Computed values

Task: estimate the GGA-PBE result for tetragonal Ti2YCsO6 (#123) (at 10 GPa).
Answer: relative volume variation -5.196 %

Task: estimate the GGA-PBEsol result for nickeline (NiAs) (P63/mmc) (at 10 GPa).
Answer: relative volume variation -5.481 %